Computed values

Q: What does GGA-PBEsol give for ScNbH$_{2}$ [Pmmm] (uniaxial [100] strain of +2.4%, laterally clamped)?
A: The frequency of the lowest Γ-point optical mode (negative values denote imaginary frequencies) is 138.1 cm⁻¹.

Task: estimate the GGA-PBEsol result for AlB2-type TiB$_{2}$.
Answer: frequency of the lowest Γ-point optical mode (negative values denote imaginary frequencies) 525.5 cm⁻¹

Task: estimate the GGA-PBEsol result for LiBiCl$_{6}$ [R$\bar{3}$] (-1% [0001] uniaxial strain).
Answer: frequency of the lowest Γ-point optical mode (negative values denote imaginary frequencies) 67.50 cm⁻¹

Task: estimate the PET-OMAD-S+D3(BJ) (machine-learned potential) result for Ga$_{3}$PAsSb [Imm2].
Answer: frequency of the lowest Γ-point optical mode (negative values denote imaginary frequencies) 56.67 cm⁻¹